Within DFT-PBEsol, the yttrium titanium oxide YTiO3 [R-3c] is found to have a mass per unit volume of 5.415 g/cc, a mean nearest-neighbour (NN) spacing of 2.042 Å, a unit-cell parameter a of 5.530 Å, a c of 12.84 Å and an avg. NN distance at the Ti site (6 neighbors) of 1.999 Å.
Within DFT-PBEsol, PbSi2CGe2 [P3m1] is found to have a mass per unit volume of 5.751 g/cc, a mean nearest-neighbour (NN) spacing of 2.204 Å, a unit-cell parameter a of 3.853 Å, a c of 9.446 Å and an avg. NN distance at the Pb site (3 neighbors) of 2.356 Å.
Within DFT-PBEsol, the titanium tungsten oxide TiWO5 [Pm] is found to have a mass per unit volume of 5.728 g/cc, a mean nearest-neighbour (NN) spacing of 1.874 Å, a unit-cell parameter a of 3.791 Å, a lattice parameter b of 3.757 Å, a c of 6.618 Å and a conventional unit cell angle β of 106.6 deg.
Within DFT-PBE, ordered In0.5Ga0.5N [P3m1] is found to have a mass per unit volume of 6.345 g/cc, a mean nearest-neighbour (NN) spacing of 2.034 Å, a unit-cell parameter a of 3.398 Å, a c of 11.12 Å and an avg. NN distance at the N site (4 neighbors) of 2.085 Å.
Within DFT-PBE, tetragonal YNbO4 [I41/a] is found to have a mass per unit volume of 5.378 g/cc, a mean nearest-neighbour (NN) spacing of 1.960 Å, a unit-cell parameter a of 5.231 Å, a c of 11.10 Å and an avg. NN distance at the Y site (8 neighbors) of 2.374 Å. In experiments on it, the density is 5.7 g/cm³ (fergusonite, tetragonal, natural mineral) and a = 5.16, c = 10.91 Å (scheelite).
zinc-blende AlAs [F-43m] (-1% biaxial strain in the (001) plane) was studied in DFT-PBE, where its mass per unit volume equals 3.632 g/cc, its mean nearest-neighbour (NN) spacing equals 2.473 Å, its minimum first-shell coordination distance d_min of As equals 2.473 Å, its longest As bond length in the first coordination shell equals 2.473 Å and its strain component in the direction normal to (001) equals 0.936 %. In the lab, unstrained AlAs (zincblende, F-43m) shows a density of 3.7 g/cm³ (298 K).
Within DFT (r2SCAN), In3AlAs4 [Cc] is found to have a mass per unit volume of 5.170 g/cc, a mean nearest-neighbour (NN) spacing of 2.546 Å, a unit-cell parameter a of 14.69 Å, a lattice parameter b of 8.482 Å, a c of 7.338 Å and a conventional unit cell angle β of 109.4 deg.
Within PBE+D3(BJ), Tl2Ga2Se3Te [P3m1] is found to have a mass per unit volume of 6.575 g/cc, a mean nearest-neighbour (NN) spacing of 2.641 Å, a unit-cell parameter a of 4.030 Å, a c of 16.39 Å and an avg. NN distance at the Tl site (4 neighbors) of 2.703 Å.
the cadmium lead telluride CdPb3Te4 [Pm-3m] (+1.6% biaxial strain parallel to (001)) was studied in DFT-PBEsol, where its mass per unit volume equals 7.875 g/cc, its mean nearest-neighbour (NN) spacing equals 3.162 Å, its minimum first-shell coordination distance d_min of Cd equals 3.162 Å, its longest Cd bond length in the first coordination shell equals 3.221 Å and its strain component in the direction normal to (001) equals -0.241 %.
Within DFT-PBEsol, PtAl4 intermetallic [Ccce] is found to have a mass per unit volume of 5.786 g/cc, a mean nearest-neighbour (NN) spacing of 2.537 Å, a unit-cell parameter a of 5.452 Å, a lattice parameter b of 11.54 Å, a c of 5.531 Å and an avg. NN distance at the Pt site (8 neighbors) of 2.555 Å.
La2SiGeO7 [Cm] was studied in DFT (r2SCAN), where its mass per unit volume equals 4.856 g/cc, its mean nearest-neighbour (NN) spacing equals 1.811 Å, its unit-cell parameter a equals 7.351 Å, its lattice parameter b equals 9.550 Å, its c equals 4.869 Å and its conventional unit cell angle β equals 101.0 deg.
Cs2SnPbBr3Cl3 [Pmmm] was studied in DFT-PBEsol, where its mass per unit volume equals 4.204 g/cc, its mean nearest-neighbour (NN) spacing equals 3.042 Å, its unit-cell parameter a equals 5.723 Å, its lattice parameter b equals 5.835 Å, its c equals 11.09 Å and its avg. NN distance at the Pb site (6 neighbors) equals 2.866 Å.